Simulation summary

At the PBEsol+D3(BJ) level, a two-dimensional structure of lead iodide (space group P63mc) (thickness of 4 layers) shows an IP of 6.1 eV.

According to r2SCAN, the (110) surface of chalcopyrite copper indium sulfide (3.9 Å thin film) has an IP of 5.5 eV. Experiment gives CuInS2 (I-42d) an ionisation energy of 5.05 eV.

According to PBE+D3(BJ), the (10-10) surface of aluminum nitride (8.1 Å thin film) has an IP of 5.6 eV. In experiments on AlN (P63mc), the ionisation energy is 9.5 eV (air-exposed epitaxial film, unchanged after sputter and anneal, synchrotron ARUPS).

At the PBEsol level, a two-dimensional structure of InGaSeTe (remark: doubtful) shows an IP of 4.9 eV.

At the HSE06 level, a two-dimensional structure of GaScO3 (gallium scandium oxide) (space group P3m1) (1-layer) (remark: doubtful) shows an IP of 6.8 eV.

At the PBE0@PBE level, the (111) surface of vacancy-ordered double perovskite cesium tin(IV) iodide (7.0 Å thin film) shows an IP of 6.9 eV. As measured, Cs2SnI6 (Fm-3m) has an ionisation energy of 5.92 eV (approximate value, X-ray photoelectron spectroscopy).

According to PBE, the (11-20) surface of CdHgS2 (space group P3m1) (8.4 Å film) has an IP of 5.9 eV.

At the HSE06 level, the (110) surface of rock-salt calcium selenide (space group Fm-3m) (6.3 Å thin film) shows an IP of 4.5 eV.

According to PBEsol, the (110) surface of YAl2N3 (space group Cmc21) (5.0 Å film) has an IP of 3.5 eV.

According to r2SCAN+D3(BJ), a two-dimensional structure of ZrSn2S6 (zirconium tin sulfide) (space group C2/m) (thickness of 2 layers) has an IP of 6.9 eV.

According to PBE+D4, the (010) surface of H-LaBO3 (space group P21/m) (5.1 Å film) has an IP of 6.5 eV.

At the PBE level, the (001) surface of hafnium oxide (space group Pbca) (15.3 Å thin film) shows an IP of 7.2 eV.

According to PBE+D4, a two-dimensional structure of ordered GaTe0.5Se0.5 (space group P-3m1) (thickness of 3 layers) (remark: doubtful) has an IP of 4.8 eV.

According to revTPSS, a two-dimensional structure of Zr2S2TeSe has an IP of 5.4 eV.

According to LDA, the (010) surface of hafnium silicate (space group Cmmm) (6.5 Å thin film) has an IP of 7.6 eV.

According to revTPSS, the (11-20) surface of PbCdSeTe (space group R3m) (8.7 Å film) has an IP of 5.2 eV.